First-principles data

[HSE06 on r²SCAN+rVV10 geometries] free-standing (001) slab of polar orthorhombic (Pca21) Hf₀.₅Zr₀.₅O₂ with 6 cation layers, polar axis c, Hf and Zr in alternate planes, 1×2 cell, with 1 × (O²⁻ added on the positive face and O²⁻ taken off on the negative face) per 53 Å² cell (remark: not checked against measurements; it may have no barrier to the lower form; only metastable; the k-mesh can miss a band edge): E_ea relative to the bulk conduction-band edge (positively polarised face) = 2.55 eV, bulk-referenced electron affinity (negative polarization face) = 3.16 eV
[one-shot HSE06 on r²SCAN+rVV10 orbitals and geometries] freestanding (001)-oriented monoclinic ZrO₂ (P21/c) thin film with a thickness of 6 cation layers, at -3% biaxial strain, bare (remark: not checked against measurements; the k-mesh can miss a band edge): electron affinity (EA) based on the bulk conduction band edge, averaged over the top and bottom surfaces = 3.03 eV
[HSE06 on r²SCAN+rVV10 geometries] free-standing (010) slab of polar orthorhombic (Pca21) HfO₂ with 6 cation layers, polar axis c, at +1.5% biaxial strain, bare (remark: not checked against measurements; it may have no barrier to the lower form; only metastable; the k-mesh can miss a band edge): electron affinity (EA) based on the bulk conduction band edge, averaged over the top and bottom surfaces = 2.65 eV